DFT results

Ba₂Pd₃O₅ [Cmmm], at 10 GPa | DFT (r2SCAN) | longest O bond length in the first coordination shell 2.026 Å | ΔV/V0 -9.107 %
ZnHg3STe3 [Pmm2] | hybrid DFT (HSE06) | computed smallest direct gap 0.270 eV
2H-ZnSe, +3% uniaxial strain along [11-20] | GLLB-SC | mh* (harmonic average over directions) 0.348 m_0; vs measured: unstrained ZnSe (phase not stated): hole mass 0.6 m_e (300 K, zincblende and wurtzite not distinguished)
La₂Ir₃CuTl₄ [P-4m2] | r²SCAN+D3(BJ)+SOC | mean density of states in a window of roughly ±0.2 eV centred on EF 0.446 states/eV per atom
CuAl [Pm-3m] | EAM (force field) (remark: doubtful: the cell is unstable against strain in DFT) | elastic constant C11 53.42 GPa | elastic constant C12 78.81 GPa | elastic constant C44 46.53 GPa
AcLaTl2Te3Se [C2/m], +0.5% biaxial strain in the (001) plane | DFT-PBEsol | mh* (harmonic average over directions) 0.271 m_0 | energy relative to the unstrained structure 0.255 meV atom⁻¹ | mean in-plane stress σ∥ (positive = tensile) 0.226 GPa
Si3Ge7 [I-4m2], +2.4% uniaxial strain along [100] | DFT (r2SCAN) | computed band gap Eg 0.3 eV
Sr₄Hf₃RuO₁₂ [P4/mmm] | PBEsol+DMFT | computed band gap Eg 0.0 eV